DFT results

orthorhombic lithium titanyl phosphate | r²SCAN+rVV10 | bulk modulus 118 GPa
Ba4CaTiNb2O12 (Fd-3m, no. 227) | r²SCAN | bulk modulus 142 GPa
Ca3As2F4 (Pmm2, no. 25) | r²SCAN | bulk modulus 71 GPa
Fe5Ir3 (Cmmm) | r²SCAN | bulk modulus 237 GPa
actinium nitride (AcN) (P63mc, no. 186) | r²SCAN | bulk modulus 80 GPa
Cd2SeS (I-42d, no. 122) | r²SCAN | bulk modulus 56 GPa
Ti2O2N (C2/c) | r²SCAN | bulk modulus 230 GPa
TlSbO2 (C2/c, no. 15) | r²SCAN | bulk modulus 18 GPa
NbVO5 (P21/c, no. 14) | r²SCAN+U | bulk modulus 36 GPa
Fe3Ga2Te3 (P-3m1, no. 164) | r²SCAN | bulk modulus 27 GPa
LiZnGe2N4 (I-4) | r²SCAN+rVV10 | bulk modulus 132 GPa
AgZn2GaSe4 (I-42m, no. 121) | r²SCAN | bulk modulus 62 GPa
Na2Cd3Si3O10 (C2/c, no. 15) | r²SCAN | bulk modulus 84 GPa
potassium metavanadate (KVO3) (C2/c, no. 15) | r²SCAN+rVV10 | bulk modulus 27 GPa; vs experiment: KVO3 (Pbcm): bulk modulus = 84.7 GPa (single crystal, linear P-V fit, diamond-anvil single-crystal XRD)
Li4UO5 (I4/m, no. 87) | r²SCAN | bulk modulus 87 GPa
Sr3Ge2O7 (I4/mmm) | r²SCAN | bulk modulus 152 GPa
AgAuZn2 (I-4m2, no. 119) | r²SCAN | bulk modulus 121 GPa
LaGdCuTiO6 (P-1, no. 2) | r²SCAN+U | bulk modulus 167 GPa
Ni6CrO8 (Cmmm, no. 65) | r²SCAN+U+rVV10 | bulk modulus 191 GPa
Sc2PtAuSiSb (R3m, no. 160) | r²SCAN | bulk modulus 118 GPa
Sr4YN3 (R-3m, no. 166) | r²SCAN | bulk modulus 39 GPa
Ti3NbW2C6 (C2/m, no. 12) | PBEsol | bulk modulus 318 GPa
Ru2TiGe (Fm-3m) | r²SCAN | bulk modulus 250 GPa
In3Se4 (R-3m, no. 166) | r²SCAN | bulk modulus 29 GPa